Computed values

PET-OMat-S (machine-learned potential) run on MgY2Zn2Cd2 (P-1), P-1 order with 29% unlike pairs finished: formation energy = -0.29 eV/atom